ZrVF6 (Fm-3m) by PBE => largest spin moment on one atom 2.158 μB